r2SCAN+rVV10 gives Sr2Au4GeSb3 (P-4m2) a formation energy of -0.55 eV/atom. r2SCAN+rVV10 predicts that Cs2RbYBr6 (P2_1/c) has a formation energy of -2.12 eV/atom.